First-principles data

[r2SCAN+U] Co2Mn3F10 (space group C2/m): enthalpy of formation = -2.71 eV per atom
[AFQMC on cohesion (against r2SCAN)] β-Li3N (space group P63/mmc): AFQMC correction to the cohesive energy = 0.08 eV per atom
[HSE] K2H4Si3B2O12 (space group Fdd2): calculated bandgap = 7.49 eV
[r²SCAN] VMoRe2 (space group Fm-3m): volumetric mass density = 14.81 g cm⁻³, formation energy with respect to competing phases = 46 meV per atom, cohesive energy = 6.53 eV per atom, DOS at the Fermi level = 0.79 per eV per atom
[r²SCAN] Cs2BaBr4 (space group I-42d): calculated smallest valence-to-conduction band separation at the same k-point = 4.93 eV
[r2SCAN+U] Sr7Ti2O6(P2)(PO4)2 (space group C2/m), nonmagnetic calculation: enthalpy of formation = -2.91 eV per atom
[r2SCAN+U] Tl2MnCl5 (space group P4/mmm): enthalpy of formation = -1.24 eV per atom
[r²SCAN] ZrW2O6 (space group P42/mnm): volumetric mass density = 8.75 g cm⁻³, formation energy with respect to competing phases = 185 meV per atom, cohesive energy = 6.76 eV per atom, DOS at the Fermi level = 0.29 per eV per atom
[r²SCAN] RaSrTh2O6 (space group P21/m): magnetic moment per atom = 0.00 μB per atom
[r2SCAN+rVV10] Ba4O(IO6)(OH) (space group Amm2): volumetric mass density = 5.83 g cm⁻³, formation energy with respect to competing phases = 56 meV per atom, cohesive energy = 4.70 eV per atom
[r²SCAN] TiNi3 (space group P63/mmc), no spin: enthalpy of formation = -0.45 eV per atom [measured: TiNi3 (hexagonal, P63/mmc): formation enthalpy -139.3 kJ/mol (298 K)]
[DD-r2SCANH with spin-orbit coupling] Na3AcO3 (space group Pm-3m): calculated bandgap = 2.47 eV